r²SCAN+rVV10 predicts that Bi2MgYbCs2 (space group P-4m2) has an effective mass of electrons in the (001) plane of 0.37 m_e and a m_e*[001] of 0.64 m_e.
r²SCAN gives K2PtN4O8Br2 (space group P2_1/c) an effective mass of conduction electrons along a direction inclined 7° to the reciprocal lattice vector a* of 3.3 m_e, an electron effective mass at 7° from the c axis of 6.0 m_e and an electron effective mass along the b axis of 7.7 m_e.
r²SCAN predicts that V2SrBa2O8 (space group R3m) has an effective mass of electrons in the (001) plane of 3.1 m_e and a m_e*[001] of 2.6 m_e.
r²SCAN+rVV10 predicts that Sn2PbCs2Se4 (space group C2/m) has an electron effective mass perpendicular to the bc plane of 0.32 m_e, an electron effective mass along the b axis of 0.38 m_e and a m_e*[001] of 1.3 m_e.
r²SCAN+U+rVV10 gives Mo2K3Cl9 (space group P6_3/m) an effective mass of electrons in the (001) plane of 2.2 m_e and a m_e*[001] of 6.0 m_e.
r²SCAN+rVV10 predicts that Ag2S3 (space group Fdd2) has an electron effective mass along a of 0.38 m_e, an electron effective mass along the b axis of 0.59 m_e and a m_e*[001] of 2.0 m_e.
r²SCAN+rVV10 predicts that MgGa2Te4 (space group P-42m) has an effective mass of electrons in the (001) plane of 0.19 m_e and a m_e*[001] of 0.21 m_e.
r²SCAN+rVV10 predicts that Ga4Ba5Te4S7 (space group Imm2) has an electron effective mass along a of 0.12 m_e, a m_e*[001] of 0.63 m_e and an electron effective mass along the b axis of 1.2 m_e.
r²SCAN+rVV10 predicts that PuCe3Rb4Se8 (space group R-3m) has an effective mass of electrons in the (001) plane of 11 m_e.
r²SCAN predicts that Mo2PbTl2O8 (space group R-3m) has an effective mass of electrons in the (001) plane of 1.3 m_e and a m_e*[001] of 34 m_e.
r²SCAN predicts that Tb2S3 (space group Pnma) has an electron effective mass along the b axis of 0.36 m_e, a m_e*[001] of 0.39 m_e and an electron effective mass along a of 0.42 m_e.
r²SCAN+rVV10 predicts that Al2Sr3As4 (space group C2/c) has an electron effective mass along the b axis of 0.56 m_e, an electron effective mass m_e* at 8° from the (001) normal of 0.57 m_e and an electron mass 8° off the a-axis of 1.5 m_e.